DFT results

AgTa3O8 (Ibam) was studied in G₀W₀@r2SCAN, where its excess of the least direct gap over the band gap by G0W0 from r2SCAN equals 0.00 eV.